First-principles data

| Crystal | Space group | System | Theory | Remark | Result |
|---|---|---|---|---|---|
| PbBe₄TiO₇ | F4̄3m, no. 216 | neutral O-site vacancy (V_O), under oxygen-rich conditions | r²SCAN | - | formation enthalpy 6.63 eV |
| AlW3Te6 | Imm2 | - | r2SCAN+rVV10 | - | G 41 GPa; elastic modulus (E) 105 GPa |
| Mn₃GaGe₄ | P4̄n2, no. 118 | - | r²SCAN | - | B0 71 GPa |
| HfZn2Al | P4/mmm | (221) surface | r²SCAN | - | workfunction 4.19 eV |
| Sr13YCu27PdO28 | P1 | - | B3LYP | - | ΔHf -1.64 eV atom⁻¹ |
| InGa₃Sb₁₇ | P3m1, no. 156 | - | r2SCAN+rVV10 | - | cell volume per atom 29.8 Å³/atom |
| (011̄3)-oriented MgZnAl₂O₅ surface | P3m1, no. 156 | - | r²SCAN | may be polar | surface formation energy 1.51 J/m2 |
| (112̄2)-oriented Ga₂AlP₃ surface | P3m1, no. 156 | - | r²SCAN | - | surface formation energy 1.14 J/m2 |
| Ba₃H₂Si₂O₆ | P3̄m1, no. 164 | - | HSE06 | - | calculated smallest direct band-gap energy Eg,dir 5.75 eV |
| MgNiGe₂O₆ | C2/c, no. 15 | - | r²SCAN | - | ΔHf -1.96 eV atom⁻¹ |
| Na5Ta12N20 | C2/m | - | r²SCAN | - | ρ 9.58 g/cm³; energy relative to competing phases 86 meV atom⁻¹; crystal binding energy relative to isolated atoms 6.43 eV atom⁻¹; total DOS at the Fermi energy 0.22 per eV per atom |
| (112̄)-oriented Cs₂NH₂ surface | C2, no. 5 | - | r2SCAN+rVV10 | - | surface formation energy 0.13 J/m2 |